Simulation summary

Compound & Space group & Theory & Result \\
\hline
Al2Cr4Se9 & P-3c1 & DFT-r2SCAN & Al–Se nearest-neighbor distance 2.52 Å; Cr–Se nearest-neighbor distance 2.53 Å \\
LaCoSb2 & I4/mmm & DFT-r2SCAN & Co–Sb nearest-neighbor distance 2.56 Å; closest Sb–Sb contact distance 3.14 Å; La–Co nearest-neighbor distance 3.29 Å \\
CaUPd6 & P4/mmm & DFT-r2SCAN & closest Pd–Pd contact distance 2.85 Å; U–Pd nearest-neighbor distance 2.85 Å; Ca–Pd nearest-neighbor distance 2.91 Å \\
tetragonal ZrGa$_2$ & I4$_1$/amd & DFT-r2SCAN & closest Ga–Ga contact distance 2.76 Å; Zr–Ga nearest-neighbor distance 2.79 Å \\
tetragonal CuIrTaO$_6$ & P4$_2$nm & DFT-r2SCAN & Ir–O nearest-neighbor distance 1.91 Å; Cu–O nearest-neighbor distance 1.96 Å; Ta–O nearest-neighbor distance 1.97 Å \\
tetragonal LaMn$_4$Si$_2$ & P4$_2$/mnm & DFT-r2SCAN & Mn–Si nearest-neighbor distance 2.56 Å; La–Si nearest-neighbor distance 3.10 Å \\
Na2CuP2O7 & P21/c & DFT-r2SCAN & P–O nearest-neighbor distance 1.49 Å; Cu–O nearest-neighbor distance 1.94 Å; Na–O nearest-neighbor distance 2.25 Å \\
triclinic Yb$_2$Te$_5$O$_{13}$ & P$\bar{1}$ & r2SCAN+rVV10 & Te–O nearest-neighbor distance 1.86 Å; Yb–O nearest-neighbor distance 2.16 Å \\
monoclinic K$_2$Zn$_3$SnAs$_4$ & Cm & r2SCAN+rVV10 & Zn–As nearest-neighbor distance 2.39 Å; Sn–As nearest-neighbor distance 2.61 Å; K–As nearest-neighbor distance 3.23 Å \\
monoclinic RbSrSiO$_3$(OH) & P2$_1$ & DFT-r2SCAN & H–O nearest-neighbor distance 1.01 Å; Si–O nearest-neighbor distance 1.62 Å; Sr–O nearest-neighbor distance 2.46 Å; Rb–O nearest-neighbor distance 2.74 Å \\
W2Fe3Co & P63/mmc & DFT-r2SCAN & closest Fe–Fe contact distance 2.34 Å; Fe–Co nearest-neighbor distance 2.39 Å; W–Fe nearest-neighbor distance 2.74 Å \\
monoclinic AgFeF$_5$ & C2/c & r2SCAN+U & Fe–F nearest-neighbor distance 1.89 Å; Ag–F nearest-neighbor distance 2.08 Å \\
orthorhombic FePt$_2$Cu & Pmmm & DFT-r2SCAN & Pt–Cu nearest-neighbor distance 2.64 Å; Fe–Pt nearest-neighbor distance 2.65 Å \\
cubic Pt$_6$Al$_2$B & Fm$\bar{3}$m & DFT-r2SCAN & Pt–B nearest-neighbor distance 2.06 Å; Pt–Al nearest-neighbor distance 2.84 Å \\
orthorhombic rubidium zinc chloride & Pnma & r2SCAN+rVV10 & Zn–Cl nearest-neighbor distance 2.25 Å; Rb–Cl nearest-neighbor distance 3.25 Å \\
CeCrP2N6 & C2/c & DFT-r2SCAN & P–N nearest-neighbor distance 1.61 Å; Cr–N nearest-neighbor distance 1.98 Å; Ce–N nearest-neighbor distance 2.35 Å \\
rhombohedral Mg$_3$Zr$_2$Pt$_2$ & R$\bar{3}$m & DFT-r2SCAN & Mg–Pt nearest-neighbor distance 2.69 Å; Zr–Pt nearest-neighbor distance 2.74 Å; closest Mg–Mg contact distance 2.93 Å \\
Zr3N2 & R-3c & DFT-r2SCAN & Zr–N nearest-neighbor distance 2.27 Å \\
monoclinic BiWSbO$_6$ & C2 & DFT-r2SCAN & W–O nearest-neighbor distance 1.77 Å; Sb–O nearest-neighbor distance 1.99 Å; Bi–O nearest-neighbor distance 2.16 Å \\
monoclinic V$_2$Pd$_6$Au & C2/m & DFT-r2SCAN & V–Pd nearest-neighbor distance 2.68 Å; Pd–Au nearest-neighbor distance 2.74 Å; closest Pd–Pd contact distance 2.74 Å \\
monoclinic Rb$_2$Ni$_2$TeO$_6$ & C2/m & r2SCAN+U & Te–O nearest-neighbor distance 1.95 Å; Ni–O nearest-neighbor distance 2.10 Å; Rb–O nearest-neighbor distance 2.78 Å \\
TlHg2UCl6 & Fm-3m & r2SCAN+U & U–Cl nearest-neighbor distance 2.53 Å; Tl–Cl nearest-neighbor distance 3.17 Å; Hg–Cl nearest-neighbor distance 4.05 Å \\
trigonal ErAl$_2$Ge$_2$ & P$\bar{3}$m1 & DFT-r2SCAN & Al–Ge nearest-neighbor distance 2.53 Å; Er–Ge nearest-neighbor distance 2.96 Å \\
rhombohedral La$_8$GeSe$_4$S$_3$ & R$\bar{3}$m & r2SCAN+rVV10 & La–S nearest-neighbor distance 2.94 Å; La–Ge nearest-neighbor distance 2.97 Å; La–Se nearest-neighbor distance 3.06 Å \\